Calculated properties

Crystal & Symmetry & Case & Theory & Remark & Result & measured \\
\hline
pyrite-type tin dioxide & - & - & WC & - & theoretical widest band gap in the vicinity of the Fermi level 0.524 eV; theoretical gap between the highest occupied and lowest unoccupied levels 0.524 eV & SnO2 (phase not stated): band gap 3.6 eV (bulk, approximate) \\
CuPt-ordered Ga0.5Al0.5As(11-20) slab & R3m, rhombohedral & film 4.0 angstroms in thickness & HSE06 & - & ionisation energy 5.86 eV & - \\
Sn5S9Se & Cm & sheet, 1 layer & PBE+D3(BJ) & doubtful & conduction-band effective mass 0.37 m₀ & - \\
ThCr2Si2-type BaPd2As2 & - & - & PBE & - & density of states within about 0.2 eV of the Fermi energy 0.426 states/eV per atom & - \\
MgZn2O3 & P3m1 & F substituting for O (next to 3 Mg and 1 Zn), 1 in 12 & SevenNet-l3i5 (machine-learned potential) & - & energy of substitution -0.10 eV & - \\
InGa2Al3P6 & Cm, monoclinic & Si substituting for Ga (Si(Ga)) (site 2 of 2), substituted fraction x = 1/6 & LDA & - & theoretical widest band gap in the vicinity of the Fermi level 1.210 eV; theoretical gap between the highest occupied and lowest unoccupied levels 0.000 eV & - \\
ordered Hf0.5Ti0.5O2(001) slab & P2/c, monoclinic & film 10.2 angstroms in thickness & PBEsol & doubtful: it includes the strain energy of another functional's geometry & surface energy γ 1.38 J/m2 & - \\
CuPt-ordered In0.5Ga0.5Sb(11-20) slab & - & film 6.7 angstroms in thickness & PET-MAD-S 1.6 (machine-learned potential) & - & surface energy γ 0.50 J/m2 & - \\
ThPd & Pnma, orthorhombic & Ag substituting for Pd (Ag(Pd)), substituted fraction x = 1/16 & r2SCAN & - & energy of substitution 1.52 eV & - \\
ordered GaP0.5As0.5(100) slab & P-4m2, tetragonal & film 9.8 angstroms in thickness & PBEsol & - & avg. NN distance r_NN 2.374 Å; film thickness t from the outermost nuclear positions 8.432 Å; min. internuclear distance 2.322 Å & - \\
Ga2Se2S & P1 & neutral S-on-Se antisite (site 3 of 4), 30-atom cell, from the pure elements & optB86b-vdW & doubtful: it includes the strain energy of another functional's geometry & defect formation energy -0.32 eV & - \\
Mo2VReS8 & Pmm2, orthorhombic & - & rev-vdW-DF2 & - & a-axis length 3.172 Å; lattice constant b 11.86 Å; c-axis lattice parameter 5.483 Å & - \\
wurtzite CdSe & P63mc & (10-10) surface, 14.9 Å film & PET-OMat-S (machine-learned potential) & - & surface energy γ 0.24 J/m2 & - \\
ordered Mg2Sn0.5Si0.5O4 & F-43m, cubic & - & MACE-MPA-0 (machine-learned potential) & - & polycrystalline transverse sound velocity 4.445 km s⁻¹; Debye temperature (elastic) 667.0 K & - \\
Ru4Rh & P63/mmc & Pt substituting for Rh, 25% Pt & r2SCAN & - & density of states within about 0.4 eV of the Fermi energy 0.934 states/eV per atom & - \\
BiSb3Se3Te3 & Cm & (010) surface, 8.3 Å film & r2SCAN & - & ionisation energy 5.12 eV & - \\